KInSe (Cmcm) / DFT (r2SCAN) (remark: doubtful: the gap is so narrow that the bands may be inverted) / electron effective mass: 0.06 electron masses
half-Heusler HfPtPb / vdW-DF-C09 / electron effective mass: 0.72 electron masses
AgBC₄P₂N₂ (No. 35) / DFT (r2SCAN) (remark: doubtful) / electron effective mass: 2.68 electron masses
B₈P₆SbAs (No. 38) / GLLB-SC / electron effective mass: 0.31 electron masses